DFT results

Compound & Symmetry & System & experiment & Functional & Remark & Result \\
\hline
tetragonal Ta5W4Ru(110) surface & P4/mmm & d_slab = 4.5 Å & - & HSE06 hybrid DFT & doubtful: it includes the strain energy of another functional's geometry & surface energy γ 3.20 J m⁻² \\
HfTi2O & - & thin (100)-oriented layer, around 9 Å in thickness, indices relative to the ordered structure's axes, outermost Ti exchanged for Ge & - & HSE06 hybrid DFT & - & workfunction 4.32 eV \\
MgTiNi & P4/nmm & neutral Mg-on-Ni antisite, 24-atom cell & - & SCAN+rVV10 & - & DOS within ~0.4 eV of E_F 0.743 states/eV per atom \\
orthorhombic K2Au2ZrTe4 & C222 & - & - & revTPSS & - & formation enthalpy -0.72 eV per atom \\
InNbO3 & - & neutral In antisite on the Nb site (InNb) in a sheet, 30-site supercell & - & DFT (PBEsol) & - & total spin magnetic moment of the cell 2 Bohr magnetons \\
tetragonal MgPt2Al & I4/mmm & In dopant on a Mg site (InMg), 1 out of 8 & - & DFT-LDA & - & DOS within ~0.4 eV of E_F 0.336 states/eV per atom \\
Sc3Ir2Ga4 & - & thin (001)-oriented layer, around 14 Å in thickness, indices relative to the ordered structure's axes, outermost Ga exchanged for Zn & - & HSE06 hybrid DFT & - & workfunction 3.86 eV \\
orthorhombic CoNi3Al4 & Pmmm & Cd dopant on an Al site (CdAl) (next to 4 Co and 4 Ni), 1 out of 16 & - & HSE12s & - & DOS within ~0.4 eV of E_F 0.314 states/eV per atom \\
Zr4Ni4LiAg & P4/m & - & - & r2SCAN meta-GGA & - & DOS within ~0.4 eV of E_F 0.686 states/eV per atom; Zr2Ni2Ag–Zr2Ni2Li mixing energy (P4/mbm endmembers as reference) -5.348 meV/atom \\
B20 NiSi & P213 & Al substituting for Si, 1 in 16 & - & r²SCAN-L & doubtful: the average over energy may be far from the value at the Fermi level itself, and can even change the other way & DOS within ~0.4 eV of E_F 0.330 states/eV per atom \\
monoclinic AgGeSiP3 & Cm & - & - & HSE06 hybrid DFT & doubtful: it includes the strain energy of another functional's geometry & formation enthalpy -0.08 eV per atom \\
orthorhombic lithium manganese phosphate & Cmcm & Al dopant on a Mn site (AlMn), 1 out of 4 & - & HSE06 hybrid DFT & not the ground state & calculated maximum bandgap in the neighbourhood of the Fermi energy 2.663 eV; calculated HOMO-LUMO energy gap ΔE_HL 0.284 eV; total spin magnetic moment of the cell 14 Bohr magnetons; max. atomic spin moment m_s 4.415 Bohr magnetons \\
ZrTiCu & - & thin (110)-oriented layer, approximately 9 Å thick & - & v2-sregTM & - & calculated E_g 0.00 eV \\
tetragonal Sc3Pt2Au & P4/mmm & - & - & AM05 & doubtful: the average over energy may be far from the value at the Fermi level itself, and can even change the other way & DOS within ~0.4 eV of E_F 0.682 states/eV per atom \\
tetragonal KHg4Bi3 & P4/mmm & - & - & DFT (PBEsol) & - & atomic volume 31.4 Å3/atom \\
orthorhombic Hg3Zn3S4Se2 & Pmm2 & - & - & HISS & - & calculated maximum bandgap in the neighbourhood of the Fermi energy 1.367 eV; calculated HOMO-LUMO energy gap ΔE_HL 1.367 eV \\
trigonal Mg2CdZnSe4 & P3m1 & - & - & PET-OMAD-S (machine-learned potential) & - & atomic volume 25.7 Å3/atom \\
orthorhombic CdZn4Se4Te(010) surface & Imm2 & d_slab = 4.1 Å & - & r2SCAN meta-GGA & - & calculated E_g 1.94 eV \\
KLa2TaO6 & R3 & W substituting for Ta, 1 in 4 & - & optB86b-vdW & doubtful: it includes the strain energy of another functional's geometry & substitutional energy 3.59 eV \\
tetragonal AgHg2InSe4 & I-42m & - & - & DFT (PBEsol) & - & atomic volume 28.2 Å3/atom \\
hexagonal Mg2RhAl3(10-10) surface & P63/mmc & d_slab = 9.1 Å & - & HSE06 hybrid DFT & - & calculated E_g 0.00 eV \\
monoclinic LaZnIn & C2/m & - & - & BEEF-vdW & - & DOS within ~0.4 eV of E_F 0.731 states/eV per atom \\
triclinic Co2Ni5Pt3Cu6 & P1 & - & - & HSE06 hybrid DFT & - & total magnetic moment per atom 0.63 Bohr magnetons per atom \\
orthorhombic indium monosulfide & Pnnm & Sb dopant on a S site (SbS), 1 out of 16 & undoped InS (orthorhombic, Pnnm): band gap = 1.9 eV & HSE06 hybrid DFT & - & calculated maximum bandgap in the neighbourhood of the Fermi energy 1.062 eV; calculated HOMO-LUMO energy gap ΔE_HL 0.000 eV \\